Calculated properties

Cr3RhN(111) surface (No. 221), outermost layer Cr3Rh, subsurface N and, on the other side, outermost layer N, subsurface Cr3Rh by r2SCAN → average surface energy 2.20 J/m², average isotropic surface stress (positive = tensile) 1.3 N/m
Bi2Cu2O2TeS (P4mm), (101) surface, ending in Bi over O and, on the other side, ending in Bi over Cu by r2SCAN → average surface energy 0.45 J/m², average isotropic surface stress (positive = tensile) 0.4 N/m
Zr3Pd4Bi2Sb2(101) surface (No. 121), outermost layer Bi, subsurface Pd and, on the other side, outermost layer Pd, subsurface ZrSb by r2SCAN → average surface energy 1.27 J/m², average isotropic surface stress (positive = tensile) 1.1 N/m
Ru2FeSn (Fm-3m), (100) surface, ending in 2 Ru over FeSn and, on the other side, ending in FeSn over 2 Ru by r2SCAN → average surface energy 2.58 J/m², average isotropic surface stress (positive = tensile) 2.4 N/m
LaAg8Al4(101) surface (No. 139), outermost layer a half-occupied layer of Ag, subsurface Ag and Ag2Al2 and, on the other side, outermost layer a half-occupied layer of Ag, subsurface LaAg2Al2 by r2SCAN → average surface energy 1.11 J/m², average isotropic surface stress (positive = tensile) 0.9 N/m
UMn2 (Fd-3m), (100) surface, ending in U over 2 Mn and, on the other side, ending in 2 Mn over U by r2SCAN → average surface energy 1.74 J/m², average isotropic surface stress (positive = tensile) 1.2 N/m
YVOSe2(001) surface (No. 12), outermost layer Se, subsurface V and, on the other side, outermost layer Se, subsurface Y by r2SCAN → average surface energy 0.71 J/m², average isotropic surface stress (positive = tensile) 1.0 N/m
ScPtSn (P-62c), (11-22) surface, ending in Pt over Sn and, on the other side, ending in Pt over ScPt by r2SCAN → average surface energy 1.15 J/m², average isotropic surface stress (positive = tensile) 1.7 N/m
Mg2CdS3 (Fdd2), (132) surface, ending in Mg2CdS3 over Mg2CdS3 by r2SCAN → average surface energy 0.61 J/m², energy of occupied surface states above the valence band maximum 0.13 eV, average isotropic surface stress (positive = tensile) 0.0 N/m
Ba4Mo3O10(101) surface (No. 139), outermost layer O, subsurface Ba, O, Ba and O and, on the other side, outermost layer Ba, subsurface O, Ba and O by r2SCAN → average surface energy 1.22 J/m², average isotropic surface stress (positive = tensile) 1.6 N/m
pseudobrookite magnesium dititanate(001) surface, outermost layer O, subsurface TiO and, on the other side, outermost layer MgO, subsurface O by r2SCAN → average surface energy 1.05 J/m², bulk CBM minus lowest unoccupied surface-state energy 0.23 eV, average isotropic surface stress (positive = tensile) -0.2 N/m
La2CuAl7(100) surface (No. 99), outermost layer LaAl4, subsurface LaCuAl3 and, on the other side, outermost layer LaCuAl3, subsurface LaAl4 by r2SCAN → average surface energy 1.12 J/m², average isotropic surface stress (positive = tensile) 1.6 N/m
Ca6Sn2Ge(11-21) surface (No. 189), outermost layer a half-occupied layer of Sn, subsurface CaGe and, on the other side, outermost layer a half-occupied layer of Sn, subsurface 2 Ca by r2SCAN → average surface energy 0.80 J/m², average isotropic surface stress (positive = tensile) 0.5 N/m
Hg3CdTe4 (P-43m), (210) surface, ending in half a plane of Te over 2 Hg and, on the other side, ending in half a plane of Te over HgCd by r²SCAN+rVV10 → average surface energy 0.39 J/m², average isotropic surface stress (positive = tensile) 0.2 N/m
TiPtGa(0001) surface (No. 194), outermost layer PtGa, subsurface Ti and, on the other side, outermost layer Ti, subsurface PtGa by r2SCAN → average surface energy 1.47 J/m², average isotropic surface stress (positive = tensile) 1.6 N/m
SrRuTaO6 (P312), (10-11) surface, ending in 2 O over Ta and, on the other side, ending in O over O and Ru by r2SCAN → average surface energy 0.82 J/m², energy of occupied surface states above the valence band maximum 1.03 eV, average isotropic surface stress (positive = tensile) 0.6 N/m